First-principles data

With DFT-PBEsol, we obtain for RuRh2CoAl4 in P4mm a DOS near EF (about ±0.4 eV) of 0.345 states/eV per atom. Calculations on a B-for-C substitution (site 1 of 3) in AlC2Nb4Ru in P-3m1, No. 164 (25% B) with DFT-PBE (remark: doubtful: the average over energy may be far from the value at the Fermi level itself, and can even change the other way) yield a DOS near EF (about ±0.4 eV) of 0.500 states/eV per atom.